DFT results

When Ce4PuS10 in I4/m is calculated with r2SCAN shifted to the HSE06 gap, the calculated absorption onset relative to the band gap is 0.19 eV, the threshold energy for direct absorption of 10 per micrometer is 1.96 eV, the optical absorption coefficient for vertical transitions at a wavelength of 589 nm is 24 per μm and the ideal PCE at 0.5 μm absorber thickness (direct transitions only) is 24.8 %.

When Tl2WBr6 in I4/m, no. 87 is calculated with r2SCAN+U+rVV10 shifted to the HSE06 gap, the calculated absorption onset relative to the band gap is 0.76 eV, the threshold energy for direct absorption of 10 per micrometer is 2.11 eV, the optical absorption coefficient for vertical transitions at a wavelength of 589 nm is 9.9 per μm and the ideal PCE at 0.5 μm absorber thickness (direct transitions only) is 15.6 %.

When Rb$_{2}$MnSbF$_{6}$ in I4/mmm is calculated with r2SCAN+U shifted to the HSE06 gap, the calculated absorption onset relative to the band gap is 0.39 eV, the threshold energy for direct absorption of 10 per micrometer is 2.80 eV, the optical absorption coefficient for vertical transitions at a wavelength of 589 nm is 0.00 per μm and the ideal PCE at 0.5 μm absorber thickness (direct transitions only) is 10.0 %.

We ran r2SCAN+rVV10 shifted to the HSE06 gap on CsTaS$_{3}$ in Pnma and found that its calculated absorption onset relative to the band gap is 0.37 eV, its threshold energy for direct absorption of 10 per micrometer is 2.72 eV, its optical absorption coefficient for vertical transitions at a wavelength of 589 nm is 0.030 per μm and its ideal PCE at 0.5 μm absorber thickness (direct transitions only) is 13.5 %.

When KBiTe$_{2}$ in R$\bar{3}$m is calculated with r2SCAN shifted to the HSE06 gap+SOC, the calculated absorption onset relative to the band gap is 0.15 eV, the threshold energy for direct absorption of 10 per micrometer is 1.29 eV, the optical absorption coefficient for vertical transitions at a wavelength of 589 nm is 27 per μm and the ideal PCE at 0.5 μm absorber thickness (direct transitions only) is 25.7 %.

When Cs$_{3}$Al$_{2}$P$_{3}$ in P2$_{1}$/m is calculated with r2SCAN+rVV10 shifted to the HSE06 gap, the calculated absorption onset relative to the band gap is 0.32 eV, the threshold energy for direct absorption of 10 per micrometer is 3.03 eV, the optical absorption coefficient for vertical transitions at a wavelength of 589 nm is 0.73 per μm and the ideal PCE at 0.5 μm absorber thickness (direct transitions only) is 17.5 %.

When Cu$_{3}$TaSe$_{3}$S in R3m is calculated with r2SCAN shifted to the HSE06 gap, the calculated absorption onset relative to the band gap is 0.61 eV, the threshold energy for direct absorption of 10 per micrometer is 3.29 eV, the optical absorption coefficient for vertical transitions at a wavelength of 589 nm is 0.00 per μm and the ideal PCE at 0.5 μm absorber thickness (direct transitions only) is 2.6 %.

We ran r2SCAN shifted to the HSE06 gap on NaPdUS$_{3}$ in Cmcm and found that its calculated absorption onset relative to the band gap is 0.21 eV, its threshold energy for direct absorption of 10 per micrometer is 1.46 eV, its optical absorption coefficient for vertical transitions at a wavelength of 589 nm is 30 per μm and its ideal PCE at 0.5 μm absorber thickness (direct transitions only) is 27.1 %.

When BiMgO$_{3}$ in R$\bar{3}$ is calculated with r2SCAN shifted to the HSE06 gap, the calculated absorption onset relative to the band gap is 0.35 eV, the threshold energy for direct absorption of 10 per micrometer is 2.20 eV, the optical absorption coefficient for vertical transitions at a wavelength of 589 nm is 0.00 per μm and the ideal PCE at 0.5 μm absorber thickness (direct transitions only) is 15.8 %.

We ran r2SCAN+rVV10 shifted to the HSE06 gap on BaIn$_{2}$Te$_{4}$ in Cccm and found that its calculated absorption onset relative to the band gap is 0.86 eV, its threshold energy for direct absorption of 10 per micrometer is 2.72 eV, its optical absorption coefficient for vertical transitions at a wavelength of 589 nm is 0.024 per μm and its ideal PCE at 0.5 μm absorber thickness (direct transitions only) is 8.3 %.

We ran r2SCAN+rVV10 shifted to the HSE06 gap on SrAl$_{2}$SnS$_{6}$ in C2/c and found that its calculated absorption onset relative to the band gap is 0.19 eV, its threshold energy for direct absorption of 10 per micrometer is 2.72 eV, its optical absorption coefficient for vertical transitions at a wavelength of 589 nm is 1.4 per μm and its ideal PCE at 0.5 μm absorber thickness (direct transitions only) is 21.9 %.

When CaBi$_{4}$S$_{7}$ in Cm is calculated with r2SCAN shifted to the HSE06 gap+SOC, the calculated absorption onset relative to the band gap is 0.13 eV, the threshold energy for direct absorption of 10 per micrometer is 1.86 eV, the optical absorption coefficient for vertical transitions at a wavelength of 589 nm is 14 per μm and the ideal PCE at 0.5 μm absorber thickness (direct transitions only) is 27.3 %.

When Ca$_{7}$TiN$_{6}$ in Ibam is calculated with r2SCAN shifted to the HSE06 gap, the calculated absorption onset relative to the band gap is 0.50 eV, the threshold energy for direct absorption of 10 per micrometer is 3.30 eV, the optical absorption coefficient for vertical transitions at a wavelength of 589 nm is 0.00 per μm and the ideal PCE at 0.5 μm absorber thickness (direct transitions only) is 7.3 %.

We ran r2SCAN+rVV10 shifted to the HSE06 gap on C16H6Cl2N4 in P21/c and found that its calculated absorption onset relative to the band gap is 0.14 eV, its threshold energy for direct absorption of 10 per micrometer is 2.30 eV, its optical absorption coefficient for vertical transitions at a wavelength of 589 nm is 0.00 per μm and its ideal PCE at 0.5 μm absorber thickness (direct transitions only) is 15.2 %.

We ran r2SCAN+rVV10 shifted to the HSE06 gap on Tl2GeS3 in P-1 and found that its calculated absorption onset relative to the band gap is 0.39 eV, its threshold energy for direct absorption of 10 per micrometer is 2.91 eV, its optical absorption coefficient for vertical transitions at a wavelength of 589 nm is 0.00 per μm and its ideal PCE at 0.5 μm absorber thickness (direct transitions only) is 9.7 %.

When Ga$_{2}$Sn$_{2}$S$_{5}$ in Pna2$_{1}$ is calculated with r2SCAN shifted to the HSE06 gap, the calculated absorption onset relative to the band gap is 0.09 eV, the threshold energy for direct absorption of 10 per micrometer is 2.65 eV, the optical absorption coefficient for vertical transitions at a wavelength of 589 nm is 0.00 per μm and the ideal PCE at 0.5 μm absorber thickness (direct transitions only) is 13.5 %.

We ran r2SCAN+U shifted to the HSE06 gap on BaCuNiF$_{7}$ in C2 and found that its calculated absorption onset relative to the band gap is 0.02 eV, its threshold energy for direct absorption of 10 per micrometer is 2.05 eV, its optical absorption coefficient for vertical transitions at a wavelength of 589 nm is 11 per μm and its ideal PCE at 0.5 μm absorber thickness (direct transitions only) is 22.8 %.

When TlSbTeSe in R3m is calculated with r2SCAN+rVV10 shifted to the HSE06 gap, the calculated absorption onset relative to the band gap is 0.52 eV, the threshold energy for direct absorption of 10 per micrometer is 1.35 eV, the optical absorption coefficient for vertical transitions at a wavelength of 589 nm is 67 per μm and the ideal PCE at 0.5 μm absorber thickness (direct transitions only) is 4.1 %.

We ran r2SCAN shifted to the HSE06 gap on RbLi6IrO6 in R-3m, no. 166 and found that its calculated absorption onset relative to the band gap is 0.11 eV, its threshold energy for direct absorption of 10 per micrometer is 1.84 eV, its optical absorption coefficient for vertical transitions at a wavelength of 589 nm is 6.0 per μm and its ideal PCE at 0.5 μm absorber thickness (direct transitions only) is 19.1 %.

When Cs$_{2}$LiCrO$_{4}$ in Cc is calculated with r2SCAN+U shifted to the HSE06 gap, the calculated absorption onset relative to the band gap is 0.02 eV, the threshold energy for direct absorption of 10 per micrometer is 4.98 eV, the optical absorption coefficient for vertical transitions at a wavelength of 589 nm is 0.00 per μm and the ideal PCE at 0.5 μm absorber thickness (direct transitions only) is 5.8 %.

We ran r2SCAN+rVV10 shifted to the HSE06 gap on KSr$_{2}$LaSe$_{4}$ in P2/m and found that its calculated absorption onset relative to the band gap is 0.96 eV, its threshold energy for direct absorption of 10 per micrometer is 3.31 eV, its optical absorption coefficient for vertical transitions at a wavelength of 589 nm is 0.00 per μm and its ideal PCE at 0.5 μm absorber thickness (direct transitions only) is 4.1 %.

When LaTeCl in P4/nmm is calculated with r2SCAN+rVV10 shifted to the HSE06 gap, the calculated absorption onset relative to the band gap is 0.58 eV, the threshold energy for direct absorption of 10 per micrometer is 2.80 eV, the optical absorption coefficient for vertical transitions at a wavelength of 589 nm is 1.6 per μm and the ideal PCE at 0.5 μm absorber thickness (direct transitions only) is 18.9 %.

We ran r2SCAN+U shifted to the HSE06 gap on Li$_{2}$UPuF$_{8}$ in I$\bar{4}$ and found that its calculated absorption onset relative to the band gap is 0.00 eV, its threshold energy for direct absorption of 10 per micrometer is 1.62 eV, its optical absorption coefficient for vertical transitions at a wavelength of 589 nm is 0.00 per μm and its ideal PCE at 0.5 μm absorber thickness (direct transitions only) is 13.2 %.

We ran r2SCAN+rVV10 shifted to the HSE06 gap on InTe in R3m and found that its calculated absorption onset relative to the band gap is 0.25 eV, its threshold energy for direct absorption of 10 per micrometer is 2.63 eV, its optical absorption coefficient for vertical transitions at a wavelength of 589 nm is 2.5 per μm and its ideal PCE at 0.5 μm absorber thickness (direct transitions only) is 24.0 %.